Simulation summary

[r2SCAN+rVV10] orthorhombic TlInTeO₆ [Cmmm], (001)-oriented surface: surface energy = 1.4 J/m²
[r2SCAN] cubic CsNO₃: density = 3.53 g/cm³, cohesive energy = 3.85 eV/atom [experiment: CsNO3 (P31): density = 3.66 g/cm³ (298 K)]
[r2SCANh] tetragonal RuZn₁₆Ge₈Si₇As₃₂ [P4̄]: computed band gap with spin-orbit coupling = 1.17 eV, density = 5.12 g/cm³, energy above competing phases = 26 meV/atom
[r2SCAN] orthorhombic Rb₄TiNb₁₈O₄₉ (rubidium titanium niobium oxide) [Immm]: density = 4.32 g/cm³, cohesive energy = 6.52 eV/atom
[r2SCAN] tetragonal Ir₅Si₄ (iridium silicide) [P4/m]: formation energy = -0.4 eV per atom
[r2SCAN] tetragonal Ru₂Ta₃O₁₀ (ruthenium tantalum oxide) [P4₂/mnm] (remark: the magnetic order is undecided): largest atomic moment = 0.31 μB, magnetisation = 0.07 T, size of the spin polarisation at Fermi level = 100 %, lead of parallel spins over the best other order = 2.1 meV per magnetic atom
[r2SCAN+rVV10] cubic Li₃TaSe₄ (lithium tantalum selenide) [I4̄3m]: net magnetic moment = 0.0 μB per atom
[HSE06] rhombohedral CsKSn₂O₃ (cesium potassium tin oxide) [R3̄m]: computed band gap = 1.5 eV
[r2SCAN+rVV10] orthorhombic SrCaCuH₅ (strontium calcium copper hydride) [Ama2]: formation energy = -0.5 eV per atom
[r2SCAN+U] La4V3SiO16 [C2]: density = 4.57 g/cm³, energy above competing phases = 60 meV/atom
[r2SCAN] orthorhombic CeHf₂N₄ (cerium hafnium nitride) [Pnma]: net magnetic moment = 0.0 μB per atom
[r2SCAN] rhombohedral ScHfCu₂As₃ (scandium hafnium copper arsenide) [R3m]: formation energy = -0.8 eV per atom